DFT results

At the DFT-HSE06 level, Mg substituting for Bi (5-fold site) in UBi2 (P4/nmm) (25% Mg) (remark: not the ground state) shows a density of states within about 0.4 eV of the Fermi level of 0.569 states/eV per atom, a spin polarisation near the Fermi level of 51.62 %, a net spin moment of the cell of 5.98 μB and a largest spin moment on one atom of 2.801 μB.
At the HSEsol level, neutral Ge on the Ag site (site 3 of 3) in ordered SrAg2Sn0.5Ge1.5 (No. 115) (30-site supercell) shows a density of states within about 0.4 eV of the Fermi level of 0.336 states/eV per atom.
At the DFT (LDA) level, a substitutional Zn impurity at the Al site (12-fold site) in YCoAl5 (No. 123) (1/20 substitution) (remark: doubtful: the k-mesh, or the interpolation on it, may be too coarse) shows a density of states within about 0.4 eV of the Fermi level of 0.302 states/eV per atom.
At the DFT-HSE06 level, AuCu3Al2 (No. 15) shows a density of states within about 0.4 eV of the Fermi level of 0.182 states/eV per atom.
According to r2SCAN+D3(BJ), a substitutional S impurity at the P site in AsP (No. 166) (1/26 substitution) has a density of states within about 0.4 eV of the Fermi level of 0.177 states/eV per atom.
At the DFT-r2SCAN level, a substitutional Al impurity at the Ga site in YAu2Ga2 (No. 139) (1/10 substitution) shows a density of states within about 0.4 eV of the Fermi level of 0.442 states/eV per atom.
According to DFT-PBEsol, Cl substituting for O in CdO (I4/mcm) (1 in 16) has a density of states within about 0.4 eV of the Fermi level of 0.055 states/eV per atom.
According to WC, 1T-PtTe2 has a density of states within about 0.4 eV of the Fermi level of 0.400 states/eV per atom.
At the OFR2 level, a substitutional Sb impurity at the Ta site (12-fold site) in Ta3B2 (No. 127) (1/18 substitution) shows a density of states within about 0.4 eV of the Fermi level of 0.286 states/eV per atom.
At the TM level, In substituting for Al (12-fold site) in CoAg2Al2 (I4mm) (1 in 10) shows a density of states within about 0.4 eV of the Fermi level of 0.439 states/eV per atom, a spin polarisation near the Fermi level of -16.09 %, a net spin moment of the cell of 4.073 μB and a largest spin moment on one atom of 0.908 μB.
At the vdW-DF2 level, a neutral Zn-on-Pd antisite in SrPd2Zn (C2/m) (36-atom cell) shows a density of states within about 0.4 eV of the Fermi level of 0.350 states/eV per atom.
At the DFT-r2SCAN level, MgSc3N (Pm-3m) shows a density of states within about 0.4 eV of the Fermi level of 0.780 states/eV per atom.
At the r2SCAN-L level, a substitutional Cd impurity at the Si site (12-fold site) in C49 TiSi2 (1/20 substitution) shows a density of states within about 0.4 eV of the Fermi level of 0.302 states/eV per atom.
According to SOGGA, ordered TiCoCuGa0.5Al0.25In0.25 (No. 121) has a density of states within about 0.4 eV of the Fermi level of 0.773 states/eV per atom and an energy of mixing from Ti2Co2Cu2GaAl and Ti2Co2Cu2GaIn in the P-4m2 structure of -2.338 meV/atom.
At the DFT-PBEsol level, Fe2Co3Pt2Ni (C2) shows a density of states within about 0.4 eV of the Fermi level of 1.029 states/eV per atom, a spin polarisation near the Fermi level of -37.13 % and a largest spin moment on one atom of 2.825 μB.
At the DFT-PBEsol level, Mo12CoIr3 (No. 202) shows a density of states within about 0.4 eV of the Fermi level of 1.066 states/eV per atom, a spin polarisation near the Fermi level of -5.95 %, a largest spin moment on one atom of 1.141 μB and an energy of mixing from Mo3Ir and Mo3Co in the Pm-3n structure of 0.425 meV/atom.